With the RPA on the volume (on r2SCAN's orbitals), we obtain for MgAl2GeO6 (R-3) a volume by the RPA of 9.01 Å³ per atom.
Calculations on Ba2TeF2 (I4/mmm) with the RPA on the volume (on r2SCAN's orbitals) yield a volume by the RPA of 26.56 Å³ per atom.
Calculations on Th2BeSi3 (Fmmm) with the RPA on the volume (on r2SCAN's orbitals) yield a volume by the RPA of 19.35 Å³ per atom.
Calculations on Na3LiFe4O12 (R3) with the RPA on the volume (on r2SCAN's orbitals) yield a volume by the RPA of 10.62 Å³ per atom.
Calculations on Li2SiF6 (P321) with the RPA on the volume (on r2SCAN's orbitals) yield a volume by the RPA of 9.64 Å³ per atom.
With the RPA on the volume (on r2SCAN's orbitals), we obtain for Th3IrO4H5 (P4/mbm) a volume by the RPA of 11.34 Å³ per atom.
Calculations on ZnCO3·5H2O (P-1) with the RPA on the volume (on r2SCAN's orbitals) yield a volume by the RPA of 8.03 Å³ per atom.
Calculations on Cs2PtI4Cl2 (P4_2/mnm) with the RPA on the volume (on r2SCAN's orbitals) yield a volume by the RPA of 37.52 Å³ per atom.